Compound	Case	Functional	Remark	Segregation energy from the ninth atomic layer to the top atomic layer, with that site's H released to the gas as ½ H2, negative if favourable [eV]
Si(001)-(2×1):H at an in-plane strain of −1.5%	neutral Bi atom on Si's site, slab model with a 2.29 nm² lateral cell	r2SCAN+rVV10	this method missed its lab check	-1.80